Simulation summary

We ran DD-PBE0 on HSE06 geometries on Li on Al's site next to Mg on Al's site in wurtzite AlN (P63mc) (charge 0, spin 3/2, about Cs symmetry, nucleus: Mg with 4 N at 2.00 to 2.08 Å, part of the defect, 2.08 Å from the atom with the most spin) and found that its magnesium-25 quadrupole coupling constant eQV_zz/h is 11.5 MHz and its spin-up minus spin-down electron count in the atom's Voronoi cell is 0.015 electrons. When Al on Mg's site next to interstitial H in MgO (Fm-3m) (charge +1, spin 1/2, about Cs symmetry, nucleus: Mg with 1 H at 1.87 Å and 6 O at 2.07 to 2.20 Å, 1.87 Å from the atom with the most spin, mean of 2 alike) is calculated with HSE06 (remark: this charge is never the stable one), the magnesium-25 quadrupole coupling constant eQV_zz/h is -1.72 MHz, the η$_{EFG}$ is 0.87, the spin-up minus spin-down electron count in the atom's Voronoi cell is -0.001 electrons, the integrated s spin density inside the atomic PAW sphere is -0.001 electrons and the d-orbital spin population in the atom's PAW sphere is 0.002 electrons. When the Mg$_{\mathrm{Si}}$-Al$_{\mathrm{Si}}$ complex in 4H-SiC (4H polytype, charge -1, spin 1, on the hexagonal site of Si and the quasi-cubic site of Si, about Cs symmetry, nucleus: Mg with 4 C at 2.06 to 2.15 Å, part of the defect, 2.13 Å from the atom with the most spin) is calculated with r²SCAN on HSE06 geometries, the magnesium-25 quadrupole coupling constant eQV_zz/h is -12.8 MHz and the spin-up minus spin-down electron count in the atom's Voronoi cell is 0.106 electrons. We ran HSE06 on the Mg$_{\mathrm{C}}$-Ge$_{\mathrm{C}}$ complex in diamond (C) (charge +1, spin 1/2, about Cs symmetry, nucleus: Mg with 9 C at 1.83 to 2.12 Å and 1 Ge at 2.25 Å, part of the defect, 1.86 Å from the atom with the most spin) and found that its magnesium-25 quadrupole coupling constant eQV_zz/h is -12.1 MHz, its η$_{EFG}$ is 0.51, its spin-up minus spin-down electron count in the atom's Voronoi cell is 0.032 electrons, its p-orbital spin population in the atom's PAW sphere is 0.014 electrons and its d-orbital spin population in the atom's PAW sphere is 0.015 electrons. We ran DD-PBE0 on HSE06 geometries on the Mg$_{\mathrm{Ga}}$-Be$_{\mathrm{Ga}}$ complex in β-Ga$_2$O$_3$ (charge -1, spin 1/2, on the Ga site with 4 O at a mean 1.84 Å and the Ga site with 6 O at a mean 2.00 Å, about C1 symmetry, nucleus: Mg with 6 O at 2.00 to 2.17 Å, part of the defect, 2.17 Å from the atom with the most spin) and found that its magnesium-25 quadrupole coupling constant eQV_zz/h is -5.85 MHz and its spin-up minus spin-down electron count in the atom's Voronoi cell is -0.004 electrons. We ran DD-PBE0 on HSE06 geometries on the Mg$_{\mathrm{Ga}}$-In$_{\mathrm{Ga}}$ complex in wurtzite GaN (charge 0, spin 1/2, about C1 symmetry, nucleus: Mg with 4 N at 2.03 to 2.05 Å, part of the defect, 2.05 Å from the atom with the most spin) (remark: may not be the lowest state of this charge; the cell is far too small for this state; sensitive to the k-mesh) and found that its magnesium-25 quadrupole coupling constant eQV_zz/h is 2.41 MHz and its spin-up minus spin-down electron count in the atom's Voronoi cell is 0.001 electrons. When the Mg$_{\mathrm{In}}$-Hf$_{\mathrm{In}}$ complex in bixbyite In$_2$O$_3$ (charge +1, spin 1/2, on the In site with 6 O at a mean 2.18 Å and the In site with 6 O at a mean 2.19 Å, about C1 symmetry, nucleus: Mg with 6 O at 2.12 to 2.20 Å, part of the defect, 2.18 Å from the atom with the most spin) is calculated with DD-PBE0 on HSE06 geometries, the magnesium-25 quadrupole coupling constant eQV_zz/h is 6.18 MHz and the spin-up minus spin-down electron count in the atom's Voronoi cell is -0.004 electrons. We ran PBEsol on HSE06 geometries on C on N's site next to Mg on Si's site in beta-Si3N4 (P63/m) (charge 0, spin 1/2, on the N site with 3 Si at a mean 1.73 Å, about C1 symmetry, nucleus: Mg with 3 N at 1.90 to 1.92 Å and 1 C at 2.27 Å, part of the defect, 2.27 Å from the atom with the most spin) and found that its magnesium-25 quadrupole coupling constant eQV_zz/h is 21.8 MHz and its spin-up minus spin-down electron count in the atom's Voronoi cell is 0.049 electrons.